{"formula": "amorphous InGaZnO4 (cooled at 3 K/ps)", "xc": "r²SCAN", "remark": "a learned potential made the glass", "percentage of 3-coordinated Zn [%]": 1, "percentage of 4-coordinated Zn [%]": 76, "percentage of 5-coordinated Zn [%]": 23, "percentage of 6-coordinated Zn [%]": 1}
{"formula": "amorphous InGaZnO with metal composition In:Ga:Zn = 2:1:2 in atomic ratio", "xc": "r²SCAN", "remark": "a learned potential made the glass", "percentage of 3-coordinated Zn [%]": 1, "percentage of 4-coordinated Zn [%]": 78, "percentage of 5-coordinated Zn [%]": 20, "percentage of 6-coordinated Zn [%]": 1}
{"formula": "amorphous Sn-Zn oxide (Sn:Zn = 2:1)", "xc": "r²SCAN", "remark": "a learned potential made the glass; not checked against measurements", "percentage of 3-coordinated Zn [%]": 3, "percentage of 4-coordinated Zn [%]": 56, "percentage of 5-coordinated Zn [%]": 39, "percentage of 6-coordinated Zn [%]": 3}
{"formula": "amorphous InSnZnO with metal composition In:Sn:Zn = 1:1:1 in atomic ratio", "xc": "r²SCAN", "remark": "a learned potential made the glass; not checked against measurements", "percentage of 3-coordinated Zn [%]": 3, "percentage of 4-coordinated Zn [%]": 61, "percentage of 5-coordinated Zn [%]": 33, "percentage of 6-coordinated Zn [%]": 2}
{"formula": "amorphous InGaZnO with metal composition In:Ga:Zn = 1:3:6 in atomic ratio", "xc": "r²SCAN", "remark": "a learned potential made the glass", "percentage of 3-coordinated Zn [%]": 4, "percentage of 4-coordinated Zn [%]": 80, "percentage of 5-coordinated Zn [%]": 15, "percentage of 6-coordinated Zn [%]": 1}